Computed values

At the TM level, an In$_{5}$GaSb$_{6}$(100) slab (C2) (13.7 Å thick) shows a calculated minimum vertical band gap of 0.637 eV.
At the DFT-HSE06 level, a SrIn$_{2}$SnO$_{6}$(11$\bar{2}$0) slab (R$\bar{3}$) (11.1 Å thick) shows a calculated minimum vertical band gap of 3.309 eV.
According to DFT-r2SCAN, a GaAlNAs(100) slab (Pmn2$_{1}$) (13.9 Å thick) has a calculated minimum vertical band gap of 1.164 eV.
At the DFT-HSE06 level, a Rb$_{4}$OBr$_{2}$(100) slab (I4/mmm) (10.8 Å thick) shows a calculated minimum vertical band gap of 1.785 eV.
At the DFT-PBEsol level, the (010) surface of HfZr2TiO8 (Imm2) (10.1 Å film) (remark: doubtful: a label or description may not fit the structure that was computed) shows a calculated minimum vertical band gap of 2.295 eV.
At the DFT-r2SCAN level, a CoPTe(010) slab (P2$_{1}$/c) (5.8 Å thick) shows a calculated minimum vertical band gap of 0.463 eV.
According to DFT-HSE06, a Zr$_{2}$N$_{2}$S(11$\bar{2}$0) slab (P$\bar{3}$m1) (3.6 Å thick) has a calculated minimum vertical band gap of 1.893 eV.
According to DFT-HSE06, a SbAlTe$_{3}$(010) slab (P2$_{1}$/m) (4.0 Å thick) has a calculated minimum vertical band gap of 2.366 eV.
According to DFT-HSE06, the (11-20) surface of In2Al3P3Sb2 (R3m) (6.2 Å film) has a calculated minimum vertical band gap of 0.782 eV.
According to DFT-HSE06, an ordered Cd$_{0.2}$Hg$_{0.8}$Se$_{0.8}$Te$_{0.2}$(100) slab (I$\bar{4}$m2) (4.4 Å thick) has a calculated minimum vertical band gap of 1.836 eV.
According to DFT-HSE06, a Pb$_{6}$Se$_{5}$Te(010) slab (C2/m) (19.6 Å thick) has a calculated minimum vertical band gap of 0.764 eV.
At the DFT-HSE06 level, a 2D sheet of PbBi$_{2}$Po$_{4}$ (R$\bar{3}$m) (1-layer) shows a calculated minimum vertical band gap of 1.200 eV and a hole eff. mass (directional harmonic avg.) of 0.223 m0.